* AlFe$_2$Zn (100) surface (I$\bar{4}$m2, No. 119), 7.2 Å slab: r2SCAN meta-GGA N(E) within ~0.2 eV of E$_F$ 0.630 states/eV per atom, spin polarisation of the electronic states near the Fermi level -43.54 %, highest spin moment of any atom 2.972 Bohr magnetons
* AgCuGe$_2$La (100) surface (I$\bar{4}$m2, No. 119), 6.4 Å slab: r²SCAN+D3(BJ)-ATM+SOC (remark: doubtful) N(E) within ~0.2 eV of E$_F$ 0.448 states/eV per atom
* Al$_4$Co$_5$In (101) surface (P4/mmm, No. 123), 5.6 Å slab: HSE06 hybrid DFT (remark: doubtful: it includes the strain energy of another functional's geometry) surface energy per unit area 1.36 J m⁻²
* C40 MoSi$_2$, Be incorporated on the Si sublattice (BeSi), 1 in every 18 substituted: PBEsol+DMFT largest long-lived d-shell local moment in the paramagnetic state 0.103 Bohr magnetons, max. instantaneous d moment 1.688 Bohr magnetons
* Al$_4$CN$_3$V$_8$ (P$\bar{3}$m1, No. 164): HSE06 hybrid DFT K$_0$ 199 GPa
* C$_2$GaGeMo$_4$ (11$\bar{2}$0) surface (P$\bar{6}$m2, No. 187), 4.6 Å slab: DFT (PBEsol) surface energy per unit area 2.40 J m⁻²
* Al$_4$As$_3$P (11$\bar{2}$0) surface (P3m1, No. 156), 7.9 Å slab: HISS E$_{vac}$ − E$_{VBM}$ 6.37 eV
* CsRbK2Pt2Te4 (C2): DFT (PBEsol) transverse acoustic velocity v$_T$ in polycrystalline form 1.228 km/s, Debye temperature from elastic constants 126.9 K